TlBr3 in I4132, temperature: 300 | Boltzmann equation in PET-MAD (on a structure that the potential relaxed and DFT didn't) | Λ at κ_cum/κL = 0.5 (MLP-based phonon BTE, 300 K): 10.2 nm
SrCaSi in Pnma, temperature: 300 | Boltzmann equation in PET-MAD (on a structure that the potential relaxed and DFT didn't) | Λ at κ_cum/κL = 0.5 (MLP-based phonon BTE, 300 K): 32.4 nm
rhombohedral CaLuAgTe3 in R3m, temperature: 300 | Boltzmann equation in PET-MAD (on a structure that the potential relaxed and DFT didn't) | Λ at κ_cum/κL = 0.5 (MLP-based phonon BTE, 300 K): 47.3 nm